DFT results

platinum ditelluride, two-dimensional crystal by SevenNet-0 (machine-learned potential) => mean in-plane Young's modulus of the sheet 4.40 N/m
Nb3Rh in Pm-3n by vdW-DF-cx => density of states within about 0.2 eV of the Fermi level 0.786 states/eV per atom